Computed values

r2SCAN+rVV10//rev-vdW-DF2 predicts that the reaction Mo(CH2CHCHCH2)* → Mo(CH2CHCCH2)* + H* on Mo(110) (remark: this method puts whole depositions too far uphill; a bond is so stretched that an adsorbate may be little more than its pieces) has a reaction energy relative to isolated adsorbed species, without coadsorbate interactions of -0.20 eV. RPBE//rev-vdW-DF2 gives the dissociation of adsorbed CHCHC to adsorbed CHCC and H on Sc/Si-terminated ScSi(010) (unit cell with c < a < b) (remark: not checked against measurements; the program warned about an electronic state) a reaction energy relative to isolated adsorbed species, without coadsorbate interactions of 0.47 eV. rev-vdW-DF2 gives the reaction Ir(C2H4)2(Cp)* + O* → Ir(C2H4)2* + cyclo[CH(O)CHCHCHCH]* on Ir(111) (remark: this method puts whole depositions too far uphill) a reaction energy relative to isolated adsorbed species, without coadsorbate interactions of -2.30 eV. rev-vdW-DF2 gives CH$_2$OH(ads) → CHOH(ads) + H(ads) on the Rh(211) surface (remark: not checked against measurements) a reaction energy relative to isolated adsorbed species, without coadsorbate interactions of -0.37 eV. rev-vdW-DF2//r2SCAN+rVV10 gives the reaction O-H* + Hf(NMe2)4 → O-Hf(NMe2)3* + HNMe2 (Hf(NMe2)4 = tetrakis(dimethylamido)hafnium) at a full inhibitor layer of trimethoxy(phenyl)silane (bound by SiPh(OMe)3 + H* → SiC8H11O2* + CH4O; 2.5 per nm²), less one molecule per cell, on amorphous HfO$_2$ with 6.7 OH/nm² (1.19 nm² supercell) (remark: not checked against measurements; a surface atom is drawn up, over an unknown barrier; one patch of a glass that a learned potential made; the reference layer relaxed to a lower form) a ΔE$_{rxn}$ (separated reactants → adsorbed products) of -0.69 eV and an overall energy change of reaction from isolated reactants to isolated products of -0.59 eV. optB88-vdW//rev-vdW-DF2 gives CH$_3$CH$_2$CH$_2$CH(ads) → CH$_3$CH$_2$CH$_2$C(ads) + H(ads) on the Ru(10$\bar{1}$1) surface (remark: not checked against measurements) a reaction energy relative to isolated adsorbed species, without coadsorbate interactions of -0.89 eV. RPBE//rev-vdW-DF2 predicts that the reaction NH3* + Cl* → NH2* + HCl* on Al/Ir-terminated IrAl(110) (remark: not checked against measurements) has a reaction energy relative to isolated adsorbed species, without coadsorbate interactions of 1.03 eV. rev-vdW-DF2 gives the decomposition of MoNCl$_2$* to MoCl$_2$* + N* on the Mo/N-terminated (001) surface of β-Mo$_2$N (remark: this method puts whole depositions too far uphill) a reaction energy relative to isolated adsorbed species, without coadsorbate interactions of -0.11 eV. optB88-vdW//rev-vdW-DF2 gives *CH$_2$CHCHC → *CHCHCHC + *H on NbSi$_2$(10$\bar{1}$2) (Si-terminated) (remark: not checked against measurements) a reaction energy relative to isolated adsorbed species, without coadsorbate interactions of -0.42 eV. rev-vdW-DF2 gives the reaction RhH(PF3)4* → RhH(PF3)3* + PF3* on Al/Rh-terminated RhAl(110) (remark: this method puts whole depositions too far uphill) a reaction energy relative to isolated adsorbed species, without coadsorbate interactions of -3.12 eV. rev-vdW-DF2 gives AlH(CH$_3$)* → AlH* + CH$_3$* on Al/Co-terminated CoAl(110) (remark: this method puts whole depositions too far uphill) a reaction energy relative to isolated adsorbed species, without coadsorbate interactions of 0.65 eV. rev-vdW-DF2 predicts that the reaction H2* → 2 H* on Si-terminated CoSi2(111) precovered with 8.1 Cl per nm² (1.12 nm² cell) (remark: not checked against measurements; the surface itself rearranges) has a reaction energy relative to isolated adsorbed species, without coadsorbate interactions of -0.33 eV. RPBE//rev-vdW-DF2 gives the reaction SiF2CH3* → SiFCH3* + F* on Ni/Si-terminated NiSi(111) (remark: not checked against measurements) a reaction energy relative to isolated adsorbed species, without coadsorbate interactions of -0.29 eV. r2SCAN+rVV10//rev-vdW-DF2 gives the Langmuir–Hinshelwood reaction between Al(N(CH3)2)2* and TiI4* giving Al(N(CH3)2)2I* and TiI3* on an Al-terminated γ-TiAl(110) slab (remark: this method puts whole depositions too far uphill; the energy of spin polarization is rev-vdW-DF2's; an adsorbed state has a lower form, perhaps behind a barrier; the slab's lower magnetic state isn't used) a reaction energy relative to isolated adsorbed species, without coadsorbate interactions of -1.81 eV. rev-vdW-DF2 predicts that the dissociation of MoOBr$_2$* into MoBr$_2$* and O* on Si-terminated hexagonal MoSi$_2$(10$\bar{1}$1) (remark: this method puts whole depositions too far uphill) has a reaction energy relative to isolated adsorbed species, without coadsorbate interactions of 0.30 eV. ωB97M-V//r2SCAN+rVV10 predicts that the reaction O-H* + O-AlMe(OiPr)* → (O)2Al(OiPr)* + CH4 (later ligand exchange; following O-H* + AlMe2(OiPr) → O-AlMe(OiPr)* + CH4; the grafted Al is bonded to one O and one OH of the surface) on amorphous SiO$_2$ with 4.1 OH/nm² (1.45 nm² surface cell) (remark: not checked against measurements; one patch of a glass that a learned potential made) has a ΔE$_{rxn}$ (separated products) of -0.06 eV and an energy change of reaction to the separated products at the most favorable site identified of -0.21 eV.